First-principles data

| crystal | system | functional | remark | principal value of the isotropic elastic dipole tensor, P, for q = 0 (positive = expansive) [eV] |
|---|---|---|---|---|
| zinc-blende boron nitride | substitutional vanadium impurity at the boron site, ground-state structure at each charge state q | hybrid DFT (HSE06) | not checked against measurements | 27.5 |